monoclinic gallium(III) oxide, O self-interstitial (O_i), net spin 1 μB at charge -1 and 0 μB at charge -2, in a metastable form at charge -2
functional: r²SCAN
remark: one charge is never the lowest (negative U); a lower electronic state was found; the carrier changes its orbital on the way; the host also self-traps holes; from an extrapolated curve; such barriers missed their lab check, and real ones can be far lower
classical hole capture barrier at charge -2 from the configuration coordinate diagram: 0.08 eV